Calculated properties

Al(CH$_{3}$CH(CH$_{2}$)CH$_{3}$)2F* on RhAl(110) with mixed Al/Rh termination | rev-vdW-DF2 | Al-F bond length of the adsorbed species: 1.88 Å
surface-bound Al(N(CH$_{3}$)$_{2}$)2F on RuAl(100) with aluminum termination | rev-vdW-DF2 | Al-F bond length of the adsorbed species: 1.83 Å